Calculations on Rh (fcc) sigma-3 (112)[1-10] symmetric tilt grain boundary containing Cu (one impurity atom per 0.71 nm²) with r2SCAN (remark: this method missed its lab check) yield a segregation energy at the most stable site, relative to a substitutional site in bulk Rh (negative = favorable segregation) of -0.15 eV.